Simulation summary

gaseous SbH2(vinyl), name: dihydrido(vinyl)antimony | binary-encounter-Bethe (BEB) theory on G0W0 levels//ωB97X-D3(BJ) (remark: not checked against measurements) | electron kinetic energy at the ionisation cross-section peak (E_peak): 61 eV